Simulation summary

Q: What does DFT (PBEsol) give for the (1 0 0) surface of Sc₄Ga₂O (space group I4/mmm) (4.2 Å thick film)?
A: The surface energy per unit area is 1.35 J m-2.

Q: What does DFT (PBEsol) give for the (100) surface of Ca4PbTe5 (space group I4/mmm) (4.5 Å film)?
A: The calculated smallest direct gap is 1.874 eV.

Q: What does EV93 give for the (101) surface of TaRu3Si2 (space group P4/mmm) (11.1 Å film)?
A: The work function φ is 3.78 eV.

Task: estimate the LAK result for a Hg-for-Ag substitution (Hg_Ag) in AgSnBi (space group F4̄3m) (site fraction 1/8) (remark: doubtful: it includes the strain energy of another functional's geometry).
Answer: energy of substitution 0.62 eV

Task: estimate the r2SCAN+SOC result for neutral antisite S on the Se sublattice (S_Se) in Y₈PtSe₃S₄ (space group R3̄m) (32-site supercell).
Answer: N(E) within ~0.4 eV of EF 0.440 states/eV per atom

Task: estimate the DFT (r2SCAN) result for WCoGe (space group P6̄2m).
Answer: lattice constant a 6.023 Å, unit cell dimension c 3.823 Å, crystallographic density Dx 13.09 g cm⁻³, average nearest-neighbor distance 2.422 Å and minimum nearest-neighbour distance 2.330 Å

Task: estimate the PBEsol+D3(BJ) result for a neutral Se monovacancy (V_Se) in a sheet of Sn₃S₄Se₂ (27-site supercell).
Answer: ionisation energy 5.76 eV

Task: estimate the DFT (r2SCAN) result for TiAuAl (space group F-43m).
Answer: volume 18.6 Å³/atom

Task: estimate the DFT (PBEsol) result for a Hg-for-Al substitution (Hg_Al) (next to 8 Al and 4 Nb) in Ti₂TaNbAl₁₂ (space group P4/mmm) (doped with 4.17% mercury).
Answer: N(E) within ~0.4 eV of EF 0.355 states/eV per atom

Q: What does DFT (r2SCAN) give for a neutral Nb vacancy (site 3 of 5) in Nb14WZn (space group P4/mmm) (32-atom cell)?
A: The avg. 1NN radial relaxation around the defect (+ outward, − inward) is -0.134 Å and the largest displacement magnitude among host-lattice atoms is 0.146 Å.

Task: estimate the hybrid DFT (HSE06) result for Y₃Cu₉ZnGa₅ (space group C2/m) (closely spaced impurity pair).
Answer: N(E) within ~0.4 eV of EF 0.393 states/eV per atom

Task: estimate the EAM (force field) result for the (0 1 0) surface of AgAl₃ (space group Pmmn) (4.0 Å thick film).
Answer: surface energy per unit area 1.02 J m-2